DFT results

Ni2PtCuCo2Si6 in Pm, monoclinic
functional: GGA-PBEsol
calculated energy gap: 0.00 eV